| Formula | Symmetry | System | Method | Remark | Result |
|---|---|---|---|---|---|
| ReNiAs | F-43m | on the lattice of ReNiSb | MACE-MPA-0 (machine-learned potential) | without LO-TO splitting | highest zone-center phonon 102 cm⁻¹ |
| YSc2GaN4 | C2/m | -1.2% uniaxial strain along [001] | DFT (PBEsol) | - | longest distance from N to its first shell of neighbours 2.585 Å; mean transverse strain 0.456 % |
| Fe₂Co₃Pt intermetallic | Cmmm | - | PET-OMat-S (machine-learned potential) | - | lowest optical phonon at the zone centre (negative if imaginary) -52.28 cm⁻¹ |
| TiCd₂ intermetallic | P6₃/mmc | - | DFT (PBE) | - | density of states within about 0.4 eV of the Fermi level 0.715 states/eV per atom; spin polarisation near the Fermi level -9.42 %; largest spin moment on one atom 1.099 μB |
| ordered Sn₀.₇₅Si₀.₂₅S₂ | P3̄m1 | - | LDA (VWN) | - | hole mass (harmonic mean over directions) 1.000 m_e |
| ordered Mg₀.₅Zn₀.₅O | P3m1 | +3% strain along [112̄0], no Poisson relaxation | DFT (PBEsol) | - | energy relative to the unstrained cell 6.130 meV/atom; uniaxial stress, positive in tension 5.735 GPa |
| CuSn5O6 | P4mm | - | rev-vdW-DF2 | - | density 6.077 g/cm³; mean distance to the nearest neighbour 2.170 Å; lattice constant a 3.842 Å; lattice constant c 13.94 Å; mean distance from the Cu site to its 4 nearest neighbours 1.953 Å |
| LuPtIn2 | P4/mmm | - | PET-OMat-S (machine-learned potential) | without LO-TO splitting | highest zone-center phonon 155 cm⁻¹ |